formula & symmetry & theory & remark & result \\
\hline
Cd$_2$ClP(1 0 1) surface & I$\bar{4}$2d & HSE06, as a correction to r2SCAN+rVV10 & from the mean of two faces 0.4 eV apart & ionization energy (HSE06) 6.12 eV; E$_{vac}$ − E$_{CBM}$ (HSE06, most stable face) 4.15 eV \\
NaDyTe2 & R-3m & r2SCAN+rVV10 & - & G-modulus 23 GPa; Young modulus 56 GPa \\
LiO$_2$Ta & P6$_3$/mmc & r²SCAN & - & ρ 9.63 g/cm3; decomposition energy ΔE$_d$ (compound minus competing phases) -28 meV per atom; energy of cohesion 6.39 eV per atom \\
alpha-NaO$_3$V & - & r2SCAN+U & - & bulk modulus B$_0$ 37 GPa \\
Pt3Rh6Se16 & P2/m & r2SCAN+rVV10 & - & magnetic moment per atom 0.0 Bohr magnetons per atom \\
MnAlAs2 & P3m1 & r²SCAN & - & magnetic moment per atom 1.0 Bohr magnetons per atom \\
Ge$_2$Rh$_2$Tm$_3$ & Pbcm & r²SCAN & - & cell volume per atom 20 A^3/atom \\
N$_6$W$_5$(11$\bar{2}$4) surface & P6$_3$/mcm & r2SCAN+rVV10 & - & surface formation energy 3.1 J m⁻² \\